* interstitial C near the interface of SiO2 with the ±c faces of 4H-SiC, 2.2 Å from the C-face 4H-SiC (000-1) interface (interface 2) into the amorphous SiO2, (2 O + 1 Si) bonded at q = +2, (1 O + 2 Si) bonded at q = -2: HISS (remark: one site in one model; shallow levels aren't counted; includes a wider rearrangement of the stack) lowest-formation-energy charge state with the Fermi level at the valence band edge of 4H-SiC 2 e, stable charge state for E_F at the 4H-SiC conduction band minimum -1 e